Calculated properties

Crystal; Space group; Functional; Formation enthalpy [eV atom⁻¹]
Y₄IrAl; #216; DFT-r2SCAN; -0.57
Cu₃Mn₂O₈; #2; r2SCAN+U; -1.03